Formula & Space group & Theory & Calculated direct gap E$_g$^dir [eV] \\
\hline
CsRbSiTe$_3$ & P$\bar{1}$ & HSE06 & 1.99 \\